* TlLuTe2 (space group R-3m), at 300 K: r2SCAN+rVV10 median mean free path of heat-carrying phonons 15 nm, median group velocity of heat-carrying phonons 1.4 km/s, τ_median of heat-conducting phonons 10 ps
* La2FeSbO7 (space group Imma): r2SCAN+U and HSE06 clamped-ion dielectric permittivity ε(∞) 4.37, ionic dielectric constant ε_ion 17.9, real part of the refractive index 2.09, birefringence Δn 0.081, electronic zero-frequency reflectivity R(0) 0.125, αe 18.7 Å³ per formula unit
* ZrMo2O8 (space group P-3m1), holes: r2SCAN + spin-orbit coupling Seebeck coefficient (1e+18 cm⁻³ doping, 600 K) 849 μV/K, Seebeck coefficient (1e+19 cm⁻³ doping, 600 K) 650 μV/K, Seebeck coefficient (1e+20 cm⁻³ doping, 600 K) 452 μV/K, Seebeck coefficient (1e+21 cm⁻³ doping, 600 K) 255 μV/K
* SiSe2 (silicon(IV) selenide) (space group P21/c), CB electrons: r2SCAN + spin-orbit coupling peak thermoelectric power factor per relaxation time at room temperature 8.3 ×10¹⁰ W/(m K² s), peak thermoelectric power factor per relaxation time at 600 K 17 ×10¹⁰ W/(m K² s), peak thermoelectric power factor per relaxation time at 900 K 26 ×10¹⁰ W/(m K² s)
* wurtz-stannite AgCd2GaSe4 (space group Pmn21), electrons: r2SCAN + spin-orbit coupling Seebeck coefficient (1e+18 cm⁻³ doping, 600 K) -299 μV/K, Seebeck coefficient (1e+19 cm⁻³ doping, 600 K) -129 μV/K
* triclinic niobium trisulphide, temp. 600 K: r2SCAN+rVV10 median vg (heat carriers, highest-κ direction) 2.9 km/s, median phonon scattering time for heat-carrying modes in the direction of best heat conduction 7.9 ps
* Ba4Sn3O10 (space group I4/mmm), temp. 300 K: r2SCAN frequency below which phonons contribute 50% of κL in 100 nm grains 92 cm⁻¹, frequency below which phonons contribute 90% of κL in 100 nm grains 296 cm⁻¹
* RbTlMgF4 (space group I4mm), at 300 K: r2SCAN frequency at 50% cumulative lattice thermal conductivity 75 cm⁻¹, frequency at 90% cumulative lattice thermal conductivity 338 cm⁻¹
* Sr6ZrO8 (space group Fm-3m), electrons: HSE06 + spin-orbit coupling Seebeck coefficient (1e+18 cm⁻³ doping, 600 K) -580 μV/K, Seebeck coefficient (1e+19 cm⁻³ doping, 600 K) -386 μV/K, Seebeck coefficient (1e+20 cm⁻³ doping, 600 K) -222 μV/K, Seebeck coefficient (1e+21 cm⁻³ doping, 600 K) -98 μV/K
* Fe(BF4)F (space group C2/c): r2SCAN+U and HSE06 (remark: has imaginary modes) ε(0) 4
* CaLaBiFeO6 (space group Pc), at 300 K: r2SCAN+U κL along a in a single 100 nm grain 1.6 W/m·K, lattice thermal conductivity along the b axis within a single 100 nm grain 1.5 W/m·K, lattice thermal conductivity along the c axis within a single 100 nm grain 1.6 W/m·K
* ordered ZnTe0.5Se0.5 (space group P3m1): r2SCAN ordinary refractive index 2.648, refractive index for light polarized along the c axis 2.681